First-principles data

With hybrid DFT (HSE06), we obtain for La$_3$Mg$_4$Sb$_5$O$_{21}$ in C2 a calculated band gap of 3.24 eV.

Calculations on aluminum phosphide in P4$_2$/mnm with r2SCAN+rVV10 yield a volume of 21.4 Å³/atom.